Calculated properties

| crystal | symmetry | case | functional | remark | cleavage energy [J/m²] |
|---|---|---|---|---|---|
| IrSnSe4 | C2/m | sheet, 1 layer | rVV10 | - | 0.5 |
| monoclinic HfSnPtSe6 | Cm, No. 8 | nanosheet, 2 layers | MACE-MPA-0+D3(BJ) (machine-learned potential) | - | 0.5 |
| monoclinic ordered In0.75Ga0.25Se | Pm, No. 6 | nanosheet, 1 layer | r²SCAN+D3(BJ) | - | 0.3 |
| monoclinic MgSnAt4 | C2/m, No. 12 | nanosheet, 1 layer | r²SCAN+D3(BJ) | - | 0.2 |
| orthorhombic ZrSnTe4 | Cmc21, No. 36 | nanosheet, 1 layer | r²SCAN+D3(BJ) | - | 0.4 |
| orthorhombic ordered CrTeBr0.5I0.5 | Pmm2, No. 25 | nanosheet, 1 layer | r²SCAN+D3(BJ) | - | 0.3 |
| HfTiS4 | C2/m | sheet, 3 layers | rVV10 | - | 0.4 |
| rhombohedral Te2Se | R3m, No. 160 | nanosheet, 4 layers | vdW-DF-C09 | - | 0.5 |
| monoclinic ordered Hf0.5Zr0.5S1.5Se0.5 | C2/m, No. 12 | nanosheet, 1 layer | rVV10 | - | 0.4 |
| monoclinic ordered HfS0.5Se1.5 | P2/m, No. 10 | nanosheet, 1 layer | r²SCAN+D3(BJ) | - | 0.3 |
| monoclinic Ge2SbSe3 | P21/m, No. 11 | nanosheet, 2 layers | r²SCAN+rVV10 | - | 0.4 |
| Te2As2S | P-1 | sheet, 1 layer | rVV10 | - | 0.4 |
| monoclinic CuAsF5 | C2/c, No. 15 | nanosheet, 2 layers | r²SCAN+D4 | not the ground state | 0.4 |
| HfSn2S3Se3 | R3 | sheet, 2 layers | rVV10 | - | 0.4 |
| PtSnNb2S8 | Pm | sheet, 1 layer | rVV10 | - | 0.4 |
| PdPS | Pbcn | sheet, 2 layers | rVV10 | - | 0.5 |
| trigonal InGeS3 | P-31m, No. 162 | nanosheet, 2 layers | SevenNet-l3i5+D3(BJ) (machine-learned potential) | - | 0.3 |
| monoclinic SnTeS4 | C2/m, No. 12 | nanosheet, 3 layers | rVV10 | - | 0.4 |
| Ca2PbBr6 | C2/m | sheet, 1 layer | SevenNet-l3i5+D3(BJ) (machine-learned potential) | - | 0.2 |
| rhombohedral BSe (boron monoselenide) | R3m, No. 160 | nanosheet, 2 layers | rVV10 | - | 0.4 |
| monoclinic TaTe3 | P21/m, No. 11 | nanosheet, 1 layer | rVV10 | - | 0.5 |
| trigonal SiTe (silicon monotelluride) | P-3m1, No. 164 | nanosheet, 2 layers | rVV10 | - | 0.4 |
| monoclinic VSn3SSe7 | Cm, No. 8 | nanosheet, 2 layers | rVV10 | - | 0.4 |
| monoclinic Al2Te5 | C2/m, No. 12 | nanosheet, 2 layers | rVV10 | - | 0.4 |
| triclinic ordered SnS0.5Se1.5 | P-1, No. 2 | nanosheet, 1 layer | r²SCAN+D3(BJ) | - | 0.3 |
| W2ReS4Se2 | Cm | sheet, 1 layer | rVV10 | - | 0.5 |
| rhombohedral GaTe (gallium telluride) | R-3m, No. 166 | nanosheet, 2 layers | rVV10 | - | 0.3 |
| BiScTe3 | R3m | sheet, 1 layer | HSE06+D3 | - | 0.3 |
| hexagonal AsSeCl | P63mc, No. 186 | nanosheet, 2 layers | LDA | - | 0.3 |
| NiSe | P-3m1 | sheet, 1 layer | LDA | - | 0.3 |
| orthorhombic ordered ZrS0.5Se1.5 | Pmn21, No. 31 | nanosheet, 1 layer | rVV10 | - | 0.4 |
| orthorhombic At (astatine) | Cmce, No. 64 | nanosheet, 4 layers | r²SCAN+D3(BJ) | - | 0.2 |